{"compound": "CoMnO2", "space_group": "I-42d", "method": "r2SCAN+U", "energy of formation [eV/atom]": -1.59}
{"compound": "LiZnTiWO6", "space_group": "P-1", "method": "r2SCAN+rVV10", "energy of formation [eV/atom]": -2.50}
{"compound": "GeB2Te", "space_group": "No. 122", "method": "r2SCAN", "energy of formation [eV/atom]": 0.34}
{"compound": "GaAuS2", "space_group": "No. 72", "method": "HSEsol", "energy of formation [eV/atom]": -0.54}
{"compound": "CaGeTe2", "space_group": "No. 31", "method": "r2SCAN+rVV10", "energy of formation [eV/atom]": -0.94}
{"compound": "PdEr2H6", "space_group": "No. 139", "method": "r2SCAN", "energy of formation [eV/atom]": -0.56}
{"compound": "VTiSi4", "space_group": "No. 22", "method": "PBEsol", "energy of formation [eV/atom]": -0.61}
{"compound": "Ti3AlC2 (titanium aluminium carbide 312)", "space_group": "No. 194", "method": "r2SCAN", "energy of formation [eV/atom]": -0.88}
{"compound": "CsVO3 (cesium vanadium trioxide)", "space_group": "No. 57", "method": "r2SCAN+U", "energy of formation [eV/atom]": -2.44}
{"compound": "Nb16Ca12Ba3RbO48", "space_group": "No. 202", "method": "r2SCAN", "energy of formation [eV/atom]": -3.04}
{"compound": "AgLi5B6C6", "space_group": "No. 166", "method": "r2SCAN", "energy of formation [eV/atom]": -0.33}
{"compound": "LuBO3 (lutetium orthoborate)", "space_group": "No. 63", "method": "r2SCAN", "energy of formation [eV/atom]": -3.33}
{"compound": "GaPdLi", "space_group": "No. 189", "method": "r2SCAN", "energy of formation [eV/atom]": -0.52}
{"compound": "SiCF8", "space_group": "No. 215", "method": "rev-vdW-DF2", "energy of formation [eV/atom]": -2.54}
{"compound": "TlZr3", "space_group": "No. 221", "method": "r2SCAN+rVV10", "energy of formation [eV/atom]": -0.18}
{"compound": "Cu2Cs6Si2PoTe7", "space_group": "No. 4", "method": "HSE06", "energy of formation [eV/atom]": -0.76}
{"compound": "TaTiBaNaO6", "space_group": "No. 160", "method": "r2SCAN", "energy of formation [eV/atom]": -3.13}
{"compound": "NbRbSe3", "space_group": "No. 19", "method": "r2SCAN+rVV10", "energy of formation [eV/atom]": -1.09}
{"compound": "Nd3Al5O12", "space_group": "Ia-3d", "method": "r2SCAN", "energy of formation [eV/atom]": -3.50}
{"compound": "Nb2Be2O7", "space_group": "No. 15", "method": "HSE06", "energy of formation [eV/atom]": -2.62}
{"compound": "Sc2Ca2Na11As3", "space_group": "No. 164", "method": "r2SCAN", "energy of formation [eV/atom]": -0.50}
{"compound": "Cd3Mg2Sr", "space_group": "No. 191", "method": "r2SCAN", "energy of formation [eV/atom]": -0.24}
{"compound": "Ge3SiS8", "space_group": "No. 11", "method": "optB86b-vdW", "energy of formation [eV/atom]": -0.41}
{"compound": "Bi2Se3 (dibismuth triselenide)", "space_group": "No. 70", "method": "r2SCAN+rVV10", "energy of formation [eV/atom]": -0.41, "expt.": "Bi2Se3 (R-3m): formation enthalpy -145.5 kJ/mol (298.15 K, selected average of experimental determinations)"}